DFT results

- the reaction CCHCHCC* → CHCC* + CHC* on Ru(10-15): RPBE//rev-vdW-DF2 (remark: not checked against measurements) ΔE of reaction with adsorbates at infinite separation -0.07 eV